Calculated properties

## epsilon-Cu₃Sn [Pmmn, #59], Clᵢ
DFT-r2SCAN results
remark: with the framework broken
binding energy of an extra chlorine atom to the host lattice: -1.83 eV

## MgCd₃Te₄ [P4̄3m, #215], Clᵢ
r2SCAN+rVV10 results
binding energy of an extra chlorine atom to the host lattice: -0.19 eV
volume occupied by a single inserted Cl atom: 19.5 Å3
net cell magnetic moment change ΔM for one added Cl atom: 0.00 Bohr magnetons

## Nb₃Al₂C [P4₁32, #213], Clᵢ
DFT-r2SCAN results
remark: with the framework broken
binding energy of an extra chlorine atom to the host lattice: -4.75 eV

## Hf2GeN [P63/mmc], interstitial Cl
DFT-r2SCAN results
remark: with the framework broken
binding energy of an extra chlorine atom to the host lattice: -1.58 eV

## SrRh₂B₂ [Fddd, #70], Clᵢ
DFT-r2SCAN results
binding energy of an extra chlorine atom to the host lattice: -2.20 eV
volume occupied by a single inserted Cl atom: 17.6 Å3
net cell magnetic moment change ΔM for one added Cl atom: 0.00 Bohr magnetons

## Hf2Te3 [R-3], interstitial Cl
r2SCAN+rVV10 results
binding energy of an extra chlorine atom to the host lattice: -0.34 eV
volume occupied by a single inserted Cl atom: 32.5 Å3
net cell magnetic moment change ΔM for one added Cl atom: 0.00 Bohr magnetons

## Zr₈C₄O [P4̄m2, #115], Clᵢ
DFT-r2SCAN results
binding energy of an extra chlorine atom to the host lattice: 1.57 eV
volume occupied by a single inserted Cl atom: 9.8 Å3
net cell magnetic moment change ΔM for one added Cl atom: 0.00 Bohr magnetons

## Ca₂Pt₆Ge [C2/m, #12], Clᵢ
DFT-r2SCAN results
binding energy of an extra chlorine atom to the host lattice: -0.96 eV
volume occupied by a single inserted Cl atom: 14.5 Å3
net cell magnetic moment change ΔM for one added Cl atom: 0.00 Bohr magnetons

## Ag₂CuSbTe₄ [I4̄2m, #121], Clᵢ
r2SCAN+rVV10 results
remark: with the framework broken
binding energy of an extra chlorine atom to the host lattice: 0.50 eV

## Gd₂W₄O₁₅ [P2₁/c, #14], Clᵢ
DFT-r2SCAN results
binding energy of an extra chlorine atom to the host lattice: -1.13 eV
volume occupied by a single inserted Cl atom: 0.3 Å3
net cell magnetic moment change ΔM for one added Cl atom: 1 Bohr magnetons

## Sr2CuAl7 [P-4m2], interstitial Cl
DFT-r2SCAN results
binding energy of an extra chlorine atom to the host lattice: 0.78 eV
volume occupied by a single inserted Cl atom: 32.5 Å3
net cell magnetic moment change ΔM for one added Cl atom: 0.00 Bohr magnetons

## Sc3Ge2 [P4/mbm], interstitial Cl
DFT-r2SCAN results
binding energy of an extra chlorine atom to the host lattice: 2.04 eV
volume occupied by a single inserted Cl atom: 10.7 Å3
net cell magnetic moment change ΔM for one added Cl atom: -0.92 Bohr magnetons

## NiZnSb [F4̄3m, #216], Clᵢ
DFT-r2SCAN results
remark: with the framework broken
binding energy of an extra chlorine atom to the host lattice: -2.67 eV

## W7Mo [Im-3m], interstitial Cl
DFT-r2SCAN results
binding energy of an extra chlorine atom to the host lattice: -7.77 eV
volume occupied by a single inserted Cl atom: 19.5 Å3
net cell magnetic moment change ΔM for one added Cl atom: 0.00 Bohr magnetons

## Fe₈Pt [I4/mmm, #139], Clᵢ
DFT-r2SCAN results
binding energy of an extra chlorine atom to the host lattice: -3.78 eV
volume occupied by a single inserted Cl atom: 21.1 Å3
net cell magnetic moment change ΔM for one added Cl atom: 1 Bohr magnetons

## Ti3Pt7 [C2/m], interstitial Cl
DFT-r2SCAN results
binding energy of an extra chlorine atom to the host lattice: -3.92 eV
volume occupied by a single inserted Cl atom: 21.8 Å3
net cell magnetic moment change ΔM for one added Cl atom: 2.09 Bohr magnetons